Simulation summary

With r2SCAN meta-GGA, we obtain for As on N's site at the threading edge (a-type) dislocation in gallium nitride [P6<sub>3</sub>mc] (Burgers vector 1/3⟨11-20⟩, line along [0001], glide plane (1-100), core structure: 8 ring, one defect per 10.4 Å of line) a distance from As to its nearest atom (at the core, charge 0) of 1.98 Å, a Löwdin charge of As (at the core, charge 0) of 0.30 e, a distance of its best site from the core's centre (charge 0) of 2.0 Å and an excess Voronoi volume of its best site in the clean core (charge 0) of 4.4 %.